DFT results

formula & symmetry & method & result \\
\hline
orthorhombic PbBiCu₄FeS₆ & Pmc2₁, orthorhombic & DFT (r2SCAN) & average net Bader charge per Pb atom 1.09 e; average net Bader charge per Bi atom 1.27 e; average net Bader charge per Cu atom 0.53 e; average net Bader charge per Fe atom 1.07 e; average net Bader charge per S atom -0.92 e \\
monoclinic C₆H₃N₃O₂S & P2₁/c, monoclinic & r2SCAN+rVV10 & average net Bader charge per C atom 0.23 e; average net Bader charge per H atom 0.13 e; average net Bader charge per O atom -0.49 e; average net Bader charge per N atom -0.77 e; average net Bader charge per S atom 1.52 e \\
orthorhombic Sr₂CuHfS₅ & Cmc2₁, orthorhombic & DFT (r2SCAN) & average net Bader charge per Sr atom 1.54 e; average net Bader charge per Cu atom 0.59 e; average net Bader charge per Hf atom 2.26 e; average net Bader charge per S atom -1.19 e \\
monoclinic La₆IrCl₁₁ & C2/m, monoclinic & r2SCAN+rVV10 & average net Bader charge per La atom 1.80 e; average net Bader charge per Ir atom -2.40 e; average net Bader charge per Cl atom -0.76 e \\